| compound | space group | theory | shear modulus [GPa] | Young's modulus (Y) [GPa] | measured |
|---|---|---|---|---|---|
| LiNPt2Zr3 | #227 | r²SCAN | 77 | 201 | - |
| Sr2C2O | Pnma | r²SCAN | 15 | 42 | - |
| kesterite-type copper zinc silicon selenide | - | GGA-PBEsol | 31 | 81 | - |
| Hf2Te13 | C2/m | r2SCAN+D4 | 8 | 22 | - |
| magnesium titanate | #73 | r²SCAN | 89 | 229 | - |
| Be2Ti3O8 | Cmce | r²SCAN | 103 | 261 | - |
| Mn5O12Pb2 | #2 | r2SCAN+rVV10 | 37 | 96 | - |
| ordered Cs0.5Rb0.5ScO2 | #129 | r2SCAN+rVV10 | 28 | 73 | - |
| thorium monoselenide | #109 | r2SCAN+rVV10 | 42 | 110 | - |
| ordered TaCoGe0.5Si0.5 | #11 | r²SCAN | 132 | 336 | - |
| HfCl4 | P2/c | r2SCAN+rVV10 | 8 | 21 | - |
| phenacite (beryllium silicate) | - | r²SCAN | 104 | 264 | shear modulus = 98.9 GPa (phenacite, single crystal, 298 K, isotropic average) |
| Ga2Ni5Zn3 | #65 | r²SCAN | 63 | 167 | - |
| Hf3NbO | #221 | r²SCAN | 82 | 210 | - |
| CoReSi | #62 | r²SCAN | 148 | 381 | - |
| Ge2IrRh | #31 | r²SCAN | 65 | 174 | - |
| Ag2CdS4Si | #4 | r²SCAN | 14 | 39 | - |
| Ga2Se6SiTl2 | #140 | r2SCAN+rVV10 | 15 | 37 | - |
| rubidium calcium tantalate | #14 | r²SCAN | 43 | 112 | - |
| C6In4Mg2Mo6Sc3 | #165 | r²SCAN | 45 | 121 | - |
| CuMnO2 | #63 | r2SCAN+U | 45 | 122 | - |
| Ba2GePdSi2 | #4 | r2SCAN+rVV10 | 23 | 60 | - |
| B4N4Zn | #164 | r²SCAN | 77 | 187 | - |
| PbBi2S4 | R-3m | r²SCAN | 17 | 41 | - |